Simulation summary

According to DFT (PBEsol), Pd substituting for Pt in CaLaPt4 (F-43m) (1 in 16) has a substitution energy of 0.36 eV.
At the SevenNet-l3i5 (machine-learned potential) level, a Lu-on-Y substitution (next to 3 S and 3 Se) in Y<sub>8</sub>CSe<sub>3</sub>S<sub>4</sub> (R-3m) (1 in every 16 substituted) shows a substitution energy of 0.23 eV.
At the r2SCAN+rVV10 level, Ag substituting for Li in LiMnO2 (Fddd) (1 in 8) shows a substitution energy of 4.79 eV.
According to r2SCAN+D3(BJ), a Mg-on-Sb substitution in Sb<sub>2</sub>Se<sub>2</sub>Te (R-3m) (1 in every 14 substituted) (remark: doubtful) has a substitution energy of -1.87 eV.
According to r2SCAN+rVV10, a Re-on-Mn substitution in Y<sub>2</sub>MnNi<sub>4</sub>P<sub>3</sub> (P-4m2) (1 in every 4 substituted) has a substitution energy of 1.49 eV.
According to r2SCAN+SOC, an Al-on-Ru substitution in orthorhombic RuB<sub>2</sub> (1 in every 8 substituted) has a substitution energy of 1.76 eV.
At the MS0 level, an Ag-on-Ru substitution in LaYRuPd (F-43m) (1 in every 8 substituted) (remark: doubtful: it includes the strain energy of another functional's geometry) shows a substitution energy of -0.55 eV.
According to PET-OMat-S (machine-learned potential), a S-on-Se substitution (site 2 of 4) in KAsSe<sub>2</sub> (Cc) (1 in every 16 substituted) has a substitution energy of -0.07 eV.
At the DFT (PBEsol) level, Ru substituting for Rh in WRh3 (P63/mmc) (1 in 18) shows a substitution energy of 0.14 eV.
At the DFT-LDA level, a Bi-on-Cd substitution (site 3 of 3) in MgCd<sub>5</sub>Te<sub>6</sub> (P2) (1 in every 10 substituted) (remark: doubtful: it includes the strain energy of another functional's geometry) shows a substitution energy of 1.79 eV.
According to DFT (r2SCAN), a Pb-on-Hf substitution in CrHfCN (P4/mmm) (1 in every 8 substituted) has a substitution energy of 8.32 eV.
At the rVV10 level, a S-on-Te substitution (site 3 of 5) in ordered Sb<sub>2</sub>Se<sub>0.5</sub>Te<sub>2.5</sub> (Cm) (1 in every 15 substituted) (remark: doubtful) shows a substitution energy of -0.28 eV.
At the SevenNet-0 (machine-learned potential) level, a C-on-N substitution in Ba<sub>4</sub>N<sub>2</sub>F (R-3m) (1 in every 8 substituted) shows a substitution energy of 3.11 eV.
According to DFT (r2SCAN), Cd substituting for Al (site 2 of 3) in InGaAl3P5 (P1) (1 in 12) (remark: doubtful) has a substitution energy of 2.05 eV.
At the DFT (PBEsol) level, an Au-on-Pt substitution (next to 4 Co, 4 Mn, 2 Ni and 2 Pt) in Mn<sub>3</sub>Co<sub>2</sub>Pt<sub>2</sub>Ni<sub>5</sub> (Pm) (1 in every 4 substituted) shows a substitution energy of 0.78 eV.
According to hybrid DFT (HSE06), a Cd-on-Au substitution in Be<sub>12</sub>Au (I4/mmm) (1 in every 4 substituted) has a substitution energy of 1.40 eV.